Simulation summary

[PBEsol] Ba₂InTaO₆ [P4/mmm] (remark: doubtful): mean electron effective mass = 0.45 m_e
[r2SCAN] CdSnO₃ [C2/m], biaxial ε_∥ = -1%, (001) plane: mean electron effective mass = 0.20 m_e
[GLLB-SC] Cd₄S₃Se [P-43m], +2% [110] uniaxial strain, lateral dimensions fixed: mean electron effective mass = 0.14 m_e
[LDA] Ge₂SiN₄ [Pm], +2% [010] uniaxial strain: mean electron effective mass = 0.34 m_e
[PBE+D3(BJ)] InAl₃B₄N₈ [Pmm2]: mean electron effective mass = 0.56 m_e
[PBE] BiSbTe₃, two-dimensional structure: mean electron effective mass = 0.10 m_e
[PBE+D3(BJ)] W₄SSe₇ [P3m1], -2% [11-20] uniaxial strain (remark: doubtful): mean electron effective mass = 0.48 m_e
[PBEsol] Cd₃SiO₅ [P4/nmm], biaxially strained by +1% in the (001) plane, cell otherwise fixed: mean electron effective mass = 0.23 m_e
[PBE] theta-Al₂O₃, biaxial ε_∥ = +1.5%, (001) plane: mean electron effective mass = 0.36 m_e
[GLLB-SC] Zn2STe [R3m], -0.8% biaxial strain in the (0001) plane: mean electron effective mass = 0.16 m_e
[SCAN] In₂GaAl₂P₅ [Cm] (remark: doubtful): mean electron effective mass = 0.40 m_e
[PBE] GaBP₂ [P3m1]: mean electron effective mass = 0.32 m_e
[r2SCAN+rVV10] GaAlN2 [R-3m], at 12 GPa: mean electron effective mass = 0.34 m_e
[PBE] Ga₄ScAlN₆ [Cm], -3.6% [001] uniaxial strain, lateral dimensions fixed: mean electron effective mass = 0.23 m_e
[WC] Ruddlesden-Popper Sr2TiO4 [I4/mmm], at 6 GPa (remark: doubtful): mean electron effective mass = 0.56 m_e
[rVV10] 2H-WS₂, -0.75% [11-20] uniaxial strain (remark: doubtful): mean electron effective mass = 0.55 m_e
[LDA] GeSiO₄ [P2₁], at a pressure of 4 GPa: mean electron effective mass = 0.50 m_e
[PBE+D3] Ga₄SeS₃ [P3m1], biaxial ε_∥ = +0.8%, (0001) plane: mean electron effective mass = 0.17 m_e
[mBJ] tetragonal rutile SnO₂, at a pressure of 4.5 GPa: mean electron effective mass = 0.26 m_e; vs observed: SnO2 (P42/mnm) at ambient pressure: electron mass = 0.3 m_e (density-of-states)
[GLLB-SC] InGa₃N₄ [Cm]: mean electron effective mass = 0.13 m_e
[revTPSS] HfGeSi₂O₈ [Pmmm]: mean electron effective mass = 0.44 m_e
[PBEsol] CsCdBr₃ [P6₃/mmc], +1% [0001] uniaxial strain: mean electron effective mass = 0.31 m_e
[LDA] SrGa2Se4 [Cccm], +1.2% biaxial strain in the (010) plane: mean electron effective mass = 0.35 m_e
[LAK] Sc₂YGa₂N₅ [R3m]: mean electron effective mass = 0.47 m_e
[vdW-DF-cx] In5AlN6 [P31m] (remark: doubtful: the gap is so narrow that the bands may be inverted): mean electron effective mass = 0.04 m_e
[PBE+D3(BJ)] WMo₂S₄Se₂ [Cm], -0.75% [010] uniaxial strain (remark: doubtful): mean electron effective mass = 0.56 m_e
[vdW-DF-cx] GeBi₄Te₇ [P-3m1], biaxially strained by +3% in the (0001) plane, cell otherwise fixed: mean electron effective mass = 0.13 m_e; vs observed: GeBi4Te7 (P-3m1): electron mass = 0.27 m_e (298 K, conductivity mass, strongly degenerate n-type, plasma-edge reflectivity)
[PBE] SrPbHf2O6 [I-42m] (remark: doubtful): mean electron effective mass = 0.44 m_e
[PBEsol] ScAlO₃ [R3m], +2% [11-20] uniaxial strain (remark: doubtful): mean electron effective mass = 1.58 m_e
[PBEsol] Na₃Li₃CdBr₈ [C2/m], biaxial ε_∥ = -0.75%, (100) plane: mean electron effective mass = 0.37 m_e
[PBEsol] CdZnS2 [P3m1]: mean electron effective mass = 0.14 m_e
[PBEsol] AsNbO₄ [Pna2₁], +2.4% [001] uniaxial strain (remark: doubtful): mean electron effective mass = 2.44 m_e